Simulation summary

At the r2SCAN+D3(BJ) level, Se3Cl2 [P2_1/c] (uniaxial strain ε = -2.4% along [100]) shows a d_max from Se to its first coordination shell of 2.511 Å and a mean ε_trans of 0.508 %.